When Y₃RuSn₃Ge₂ in P-62m, no. 189 (-1.5% uniaxial strain parallel to [1-100]) is calculated with DFT (r2SCAN) (remark: doubtful), the strain energy is -2.338 meV per atom.
When BaEu₂Cu₆Al₃ in C2/m, no. 12 (ε_biax = +3.6% in the (010) plane, all other strains zero) is calculated with PET-OMat-S (machine-learned potential), the strain energy is 18.76 meV per atom and the average in-plane stress (tensile positive) is 3.593 GPa.
When GeAs₂Te₄ in R-3m, no. 166 (biaxially strained by -0.5% in the (0001) plane) is calculated with r²SCAN+rVV10, the strain energy is 0.442 meV per atom and the average in-plane stress (tensile positive) is -0.526 GPa.
We ran SevenNet-0 (machine-learned potential) on ordered Hg₀.₈Zn₀.₂Se₀.₄Te₀.₆ in R3m, no. 160 (+3% shear, axes [0001] and [1-100]) and found that its strain energy is 0.766 meV per atom and its shear stress is 0.249 GPa.
We ran DFT (r2SCAN) on Zr₄NO in I4₁md, no. 109 (-1% uniaxial strain parallel to [001]) and found that its strain energy is 1.596 meV per atom and its uniaxial stress (+ tensile, − compressive) is -3.166 GPa.
We ran Stillinger-Weber (force field) on ordered Hg₀.₅Zn₀.₅S₀.₅Se₀.₅ in R3m, no. 160 (biaxially strained by +1.5% in the (0001) plane) and found that its strain energy is 3.773 meV per atom and its average in-plane stress (tensile positive) is 1.708 GPa.
When Ru9Al in P-6m2 (-1.5% biaxial strain in the (11-20) plane) is calculated with GFN1-xTB (tight binding), the strain energy is 7.752 meV per atom and the average in-plane stress (tensile positive) is -6.675 GPa.
We ran MACE-MPA-0 (machine-learned potential) on Zr₅NiZn₄ in P4/mmm, no. 123 (biaxially strained by +0.8% in the (001) plane) and found that its strain energy is 0.719 meV per atom and its average in-plane stress (tensile positive) is 0.804 GPa.
We ran DFT-PBEsol on AgBi₃S₅ in C2/m, no. 12 (biaxially strained by +1.5% in the (100) plane) and found that its strain energy is 2.105 meV per atom and its average in-plane stress (tensile positive) is 0.955 GPa.
We ran rVV10 on C7H9NO2Se in P1 (+1.2% uniaxial strain along [001]) (remark: doubtful: the cell isn't fully relaxed) and found that its strain energy is 0.155 meV per atom and its uniaxial stress (+ tensile, − compressive) is 0.471 GPa.
We ran DFT-PBEsol on Ba2BiTaO6 in Pmm2 (-3% uniaxial strain along [010], other dimensions held) and found that its strain energy is 6.477 meV per atom and its uniaxial stress (+ tensile, − compressive) is -3.735 GPa.
When Pb4SnS3Se2 in I4/mmm (+2.4% biaxial strain in the (110) plane) is calculated with DFT-PBEsol, the strain energy is 12.84 meV per atom and the average in-plane stress (tensile positive) is 3.082 GPa.
We ran DFT (r2SCAN) on Sn2Te3 in P1 (+1% biaxial strain in the (001) plane) and found that its strain energy is 0.577 meV per atom and its average in-plane stress (tensile positive) is 0.269 GPa.
When rock-salt ZnO in Fm-3m, no. 225 (-1.5% uniaxial strain parallel to [111]) is calculated with DFT-PBEsol, the strain energy is 1.494 meV per atom and the uniaxial stress (+ tensile, − compressive) is -3.272 GPa.
We ran MACE-MPA-0 (machine-learned potential) on CoPt₃GeSi₃ in Pm, no. 6 (biaxially strained by -2.4% in the (010) plane) and found that its strain energy is 12.10 meV per atom and its average in-plane stress (tensile positive) is -5.558 GPa.
When TiMnFePt in F-43m (+2.25% biaxial strain in the (001) plane) is calculated with MACE-MPA-0 (machine-learned potential), the strain energy is 4.846 meV per atom and the average in-plane stress (tensile positive) is 2.626 GPa.
When ordered Sc₀.₆In₀.₄N in Immm, no. 71 (biaxially strained by +1.5% in the (100) plane) is calculated with DFT-PBEsol, the strain energy is 6.827 meV per atom and the average in-plane stress (tensile positive) is 6.091 GPa.
When Sr₂Cu₂O₅ in Pbam, no. 55 (uniaxial ε_[100] = +2.4%, ε⊥ = 0) is calculated with hybrid DFT (HSE06), the strain energy is 3.440 meV per atom and the uniaxial stress (+ tensile, − compressive) is 3.595 GPa.
When 1T-VTe₂ in P-3m1, no. 164 (biaxially strained by -1.5% in the (0001) plane) is calculated with rev-vdW-DF2, the strain energy is 2.070 meV per atom and the average in-plane stress (tensile positive) is -0.892 GPa.
When Fe₅PtPd₃Ni in P4mm, no. 99 (biaxially strained by -1% in the (100) plane) is calculated with SevenNet-l3i5 (machine-learned potential), the strain energy is 1.965 meV per atom and the average in-plane stress (tensile positive) is -2.268 GPa.
We ran CHGNet 0.3.0 (machine-learned potential) on Cs₂ReF₆ in P-3m1, no. 164 (biaxially strained by +1.5% in the (0001) plane) and found that its strain energy is 0.908 meV per atom and its average in-plane stress (tensile positive) is 0.457 GPa.
When Cu₄ScInAl₂S₄Se₄ in C2, no. 5 (biaxially strained by +2% in the (100) plane) is calculated with CHGNet 0.3.0 (machine-learned potential), the strain energy is 2.816 meV per atom and the average in-plane stress (tensile positive) is 1.070 GPa.
We ran DFT-PBEsol on BeCdZnSe₃ in Imm2, no. 44 (-1.2% uniaxial strain parallel to [010]) and found that its strain energy is 0.819 meV per atom and its uniaxial stress (+ tensile, − compressive) is -0.928 GPa.
We ran LDA+SOC on PdSe₂ in Pa-3, no. 205 (uniaxial ε_[010] = +2%, ε⊥ = 0) and found that its strain energy is 2.580 meV per atom and its uniaxial stress (+ tensile, − compressive) is 2.323 GPa.